Within BEEF-vdW, CoPt2Cu (P4/mmm) is found to have a frequency of the lowest Γ-point optical mode (negative values denote imaginary frequencies) of 80.56 1/cm. Within MACE-MPA-0 (machine-learned potential), Ru3Ge (P63/mmc) is found to have a frequency of the lowest Γ-point optical mode (negative values denote imaginary frequencies) of -65.06 1/cm. TiNiGe4 (F222) was studied in MACE-MPA-0 (machine-learned potential), where its frequency of the lowest Γ-point optical mode (negative values denote imaginary frequencies) equals -50.86 1/cm. CdZn3S3Se (Amm2) was studied in PET-MAD-S 1.6 (machine-learned potential), where its frequency of the lowest Γ-point optical mode (negative values denote imaginary frequencies) equals 40.39 1/cm. Zn2CdO3 (Cmc21) was studied in r²SCAN, where its frequency of the lowest Γ-point optical mode (negative values denote imaginary frequencies) equals 73.77 1/cm. CdZn7S7Se (P3m1) was studied in Stillinger-Weber (force field), where its frequency of the lowest Γ-point optical mode (negative values denote imaginary frequencies) equals 28.78 1/cm. VSiC2 (R3m) was studied in PBEsol, where its frequency of the lowest Γ-point optical mode (negative values denote imaginary frequencies) equals 167.5 1/cm. ZrCo3 (Pm-3m) was studied in SevenNet-l3i5 (machine-learned potential), where its frequency of the lowest Γ-point optical mode (negative values denote imaginary frequencies) equals 104.1 1/cm. Within MACE-MPA-0 (machine-learned potential), Sc5Pt4Mg (P4/mmm) is found to have a frequency of the lowest Γ-point optical mode (negative values denote imaginary frequencies) of 40.69 1/cm. Within PET-MAD-S 1.6 (machine-learned potential), K3Rb3H4Cl2 (C2) is found to have a frequency of the lowest Γ-point optical mode (negative values denote imaginary frequencies) of 50.61 1/cm. Within PET-OMAD-S+D3(BJ) (machine-learned potential), PNS2Cl6 (Immm) is found to have a frequency of the lowest Γ-point optical mode (negative values denote imaginary frequencies) of 17.70 1/cm. Hf2FeIr (P4/mmm) was studied in MACE-MPA-0 (machine-learned potential), where its frequency of the lowest Γ-point optical mode (negative values denote imaginary frequencies) equals 76.20 1/cm. SrB2S4 (I4/m) was studied in PBEsol, where its frequency of the lowest Γ-point optical mode (negative values denote imaginary frequencies) equals -85.13 1/cm. Ta11Mo (Immm) was studied in PET-MAD-S 1.6 (machine-learned potential), where its frequency of the lowest Γ-point optical mode (negative values denote imaginary frequencies) equals 71.85 1/cm. Ta5MoSi2 (P-4m2) was studied in PET-OMat-S (machine-learned potential), where its frequency of the lowest Γ-point optical mode (negative values denote imaginary frequencies) equals 83.54 1/cm. Within PET-MAD-S 1.6 (machine-learned potential), Cs4TlAs3 (Pmm2) is found to have a frequency of the lowest Γ-point optical mode (negative values denote imaginary frequencies) of 11.74 1/cm. Within PET-OMat-S (machine-learned potential), K2LiMnH6 (P-3m1) is found to have a frequency of the lowest Γ-point optical mode (negative values denote imaginary frequencies) of 84.81 1/cm. Within PBEsol, Mn2AlIn (P4/mmm) is found to have a frequency of the lowest Γ-point optical mode (negative values denote imaginary frequencies) of 148.4 1/cm. Within SevenNet-l3i5 (machine-learned potential), TiAu2Ga (P4/mmm) (remark: doubtful: it relaxed to a cell whose proportions differ from the given one's by over 8%) is found to have a frequency of the lowest Γ-point optical mode (negative values denote imaginary frequencies) of 42.59 1/cm. FeCo5Ga6 (Immm) was studied in PET-OMat-S (machine-learned potential), where its frequency of the lowest Γ-point optical mode (negative values denote imaginary frequencies) equals 111.4 1/cm. Within r2SCAN+D3(BJ), Zr2S3Se (Fmm2) is found to have a frequency of the lowest Γ-point optical mode (negative values denote imaginary frequencies) of 76.07 1/cm. Within PET-OMat-S (machine-learned potential), Cu2HfSe3 (C2/m) is found to have a frequency of the lowest Γ-point optical mode (negative values denote imaginary frequencies) of 29.81 1/cm. Cu2SnS2Te (Imm2) was studied in SG4, where its frequency of the lowest Γ-point optical mode (negative values denote imaginary frequencies) equals 50.42 1/cm. Within SevenNet-l3i5 (machine-learned potential), Ag4AlGa3Te8 (C2) is found to have a frequency of the lowest Γ-point optical mode (negative values denote imaginary frequencies) of 25.55 1/cm. Within LDA, AsSb2Te4 (R-3m) is found to have a frequency of the lowest Γ-point optical mode (negative values denote imaginary frequencies) of 46.96 1/cm. La6AsP4Bi (C2/m) was studied in MACE-MPA-0 (machine-learned potential), where its frequency of the lowest Γ-point optical mode (negative values denote imaginary frequencies) equals 64.55 1/cm. EuZnSbF (P4/nmm) was studied in SevenNet-0 (machine-learned potential), where its frequency of the lowest Γ-point optical mode (negative values denote imaginary frequencies) equals 41.31 1/cm. Within MACE-MPA-0+D3(BJ) (machine-learned potential), Sn4TeS7 (P3m1) (+3% (0001) biaxial strain) is found to have a frequency of the lowest Γ-point optical mode (negative values denote imaginary frequencies) of 65.85 1/cm. Ga5Al2As4P3 (R3m) was studied in PET-OMAD-S (machine-learned potential), where its frequency of the lowest Γ-point optical mode (negative values denote imaginary frequencies) equals 35.48 1/cm. Hg2Zn5Te7 (I-4m2) was studied in PBEsol, where its frequency of the lowest Γ-point optical mode (negative values denote imaginary frequencies) equals 17.06 1/cm. Within MACE-MPA-0 (machine-learned potential), TiNiSi4 (F222) is found to have a frequency of the lowest Γ-point optical mode (negative values denote imaginary frequencies) of 84.17 1/cm. CaCoF6 (R-3m) was studied in PBEsol (remark: doubtful), where its frequency of the lowest Γ-point optical mode (negative values denote imaginary frequencies) equals -39.37 1/cm.